Within r2SCAN+U, jacobsite (manganese ferrite) is found to have a formation energy of -1.83 eV per atom. Experiment gives it a formation enthalpy of -1.8157 eV/atom (298 K). Within r²SCAN, Co<sub>3</sub>Be<sub>4</sub>B<sub>2</sub> (space group #189) is found to have a formation energy of -0.19 eV per atom. ScNb<sub>2</sub>N<sub>2</sub> (space group #166) was studied in r2SCAN+D4, where its formation energy equals -1.51 eV per atom. D011 nickel trialuminide was studied in r²SCAN, where its formation energy equals -0.41 eV per atom. Experimentally, it has a formation enthalpy of -150.6 kJ/mol. HgCd<sub>2</sub>Zn<sub>2</sub> (space group #166) was studied in r2SCAN+rVV10, where its formation energy equals 0.11 eV per atom. Within r²SCAN, NiSc<sub>4</sub>N<sub>4</sub>H (space group #139) is found to have a formation energy of -1.66 eV per atom. Within MS2, Y<sub>2</sub>AgBiAl<sub>2</sub>Ti<sub>2</sub>O<sub>12</sub> (space group #1) is found to have a formation energy of -2.81 eV per atom. CaMg(TeO<sub>3</sub>)<sub>2</sub> (space group #14) was studied in r²SCAN, where its formation energy equals -1.97 eV per atom. Within r2SCAN+rVV10, Ta6Bi2O (space group P-4m2) is found to have a formation energy of -0.19 eV per atom. Fe<sub>7</sub>Ga<sub>3</sub>As (space group #194) was studied in r²SCAN, where its formation energy equals -0.03 eV per atom. Within r2SCAN+U, LuBiTi<sub>2</sub>O<sub>7</sub> (space group #46) is found to have a formation energy of -3.03 eV per atom. Within SCAN, ullmannite-type IrSbSe is found to have a formation energy of -0.52 eV per atom. Within r2SCAN+rVV10, Mg<sub>3</sub>CdPo<sub>4</sub> (space group #31) is found to have a formation energy of -0.62 eV per atom. CuCrS2 (space group R-3m) was studied in r2SCAN+rVV10, where its formation energy equals -0.72 eV per atom. YSc<sub>2</sub>N (space group #194) was studied in r²SCAN, where its formation energy equals -0.99 eV per atom. Within r²SCAN, Hf5Si3 (space group P63/mcm) is found to have a formation energy of -0.79 eV per atom. Experiment gives Hf5Si3 (P63/mcm) a formation enthalpy of -133.5 kcal/mol (298 K).